Calculated properties

Within r2SCAN meta-GGA, a-Sn-Zn-O (Sn:Zn = 1:1) containing an H_i defect (in charge state -1, bonded as H–O(Zn)2(Sn) with O–Zn 1.99, 2.06 Å and O–Sn 2.30 Å, next O 1.71 Å from H) (remark: a learned potential made the glass; this method's wavenumbers just missed their lab check) is found to have an O-H stretching mode frequency (harmonic) of 3241 cm-1, an O–H bond length of 0.987 Å and a Bader charge of the hydrogen atom of 0.60 e. Within r2SCAN meta-GGA, H interstitial in 4:1:1 (In:Sn:Zn) amorphous In-Sn-Zn oxide (charge state q = +1, hydroxyl with r(O–Zn) = 2.04 Å, r(O–In) = 2.21, 2.30 Å and r(H···O) = 1.58 Å to the next O) (remark: a learned potential made the glass; this method's wavenumbers just missed their lab check) is found to have an O-H stretching mode frequency (harmonic) of 2736 cm-1, an O–H bond length of 1.016 Å and a Bader charge of the hydrogen atom of 0.62 e. a-In-Ge-O (In:Ge = 5:1) containing an H_i defect (in charge state -1, bonded as H–O(In)3 with O–In distances 2.16, 2.37, 2.48 Å, next O 2.23 Å from H) was studied in r2SCAN meta-GGA (remark: a learned potential made the glass; this method's wavenumbers just missed their lab check), where its O-H stretching mode frequency (harmonic) equals 3545 cm-1, its O–H bond length equals 0.978 Å and its Bader charge of the hydrogen atom equals 0.59 e. Within r2SCAN meta-GGA, a-In-Si-O (In:Si = 14:1) containing an H_i defect (in charge state +1, bonded as H–O(In)3 with O–In distances 2.17, 2.17, 2.19 Å, next O 1.53 Å from H) (remark: a learned potential made the glass; this method's wavenumbers just missed their lab check) is found to have an O-H stretching mode frequency (harmonic) of 2802 cm-1, an O–H bond length of 1.012 Å and a Bader charge of the hydrogen atom of 0.65 e. interstitial H in amorphous In-Ga-Sn-Zn oxide (In:Ga:Sn:Zn = 2:1:1:2) (in charge state -1, bonded as H–O(Zn)2(In) with O–Zn 1.96, 1.99 Å and O–In 2.36 Å, next O 2.17 Å from H) was studied in r2SCAN meta-GGA (remark: a learned potential made the glass; this method's wavenumbers just missed their lab check), where its O-H stretching mode frequency (harmonic) equals 3578 cm-1, its O–H bond length equals 0.974 Å and its Bader charge of the hydrogen atom equals 0.58 e. Within r2SCAN meta-GGA, a-In-Hf-O (In:Hf = 5:1) containing an H_i defect (q = -1, O–H group with O–In = 2.15, 2.27 Å and H···O = 2.27 Å to the next O) (remark: a learned potential made the glass; this method's wavenumbers just missed their lab check) is found to have an O-H stretching mode frequency (harmonic) of 3726 cm-1, an O–H bond length of 0.966 Å and a Bader charge of the hydrogen atom of 0.56 e. Within r2SCAN meta-GGA, interstitial H in amorphous Sn-Zn oxide (Sn:Zn = 1:2) (charge +1, as a hydroxyl whose O is bonded to Sn at 2.07 Å, Sn at 2.14 Å, Zn at 2.40 Å, with the next O 1.93 Å from H) (remark: a learned potential made the glass; this method's wavenumbers just missed their lab check) is found to have an O-H stretching mode frequency (harmonic) of 3421 cm-1, an O–H bond length of 0.982 Å and a Bader charge of the hydrogen atom of 0.63 e. a-In-Al-O (In:Al = 2:1) containing an H_i defect (in charge state +1, bonded as H–O(In)3 with O–In distances 2.16, 2.22, 2.37 Å, next O 1.75 Å from H) was studied in r2SCAN meta-GGA (remark: a learned potential made the glass; this method's wavenumbers just missed their lab check), where its O-H stretching mode frequency (harmonic) equals 3328 cm-1, its O–H bond length equals 0.983 Å and its Bader charge of the hydrogen atom equals 0.62 e. Within r2SCAN meta-GGA, a-In-Sn-O (In:Sn = 9:1) containing an H_i defect (in charge state +1, bonded as H–O(In)3 with O–In distances 2.27, 2.28, 2.29 Å, next O 1.63 Å from H) (remark: a learned potential made the glass; this method's wavenumbers just missed their lab check) is found to have an O-H stretching mode frequency (harmonic) of 3043 cm-1, an O–H bond length of 0.997 Å and a Bader charge of the hydrogen atom of 0.60 e.